Simulation summary

At the r2SCAN+rVV10 level, the reaction O-H* + SiH(NMe2)3 → O-SiH(NMe2)2* + HNMe2 (SiH(NMe2)3 = tris(dimethylamino)silane) at a full inhibitor layer of (dimethylamino)trimethylsilane (bound by SiMe3(NMe2) + H* → SiC3H9* + C2H7N; 2.8 per nm²) on a-SiO<sub>2</sub> (4.1 OH/nm²) (1.45 nm² surface unit cell) (remark: an unconfirmed saddle; one patch of a glass that a learned potential made; the slab has a lower form) shows an atoms-in-molecules (AIM) charge of the reacting O atom at the transition state of -1.59 e, an atoms-in-molecules (AIM) charge of the reacting H atom at the transition state of 0.50 e, an atoms-in-molecules (AIM) charge of the reacting Si atom at the transition state of 3.08 e and an atoms-in-molecules (AIM) charge of the reacting N atom at the transition state of -1.34 e.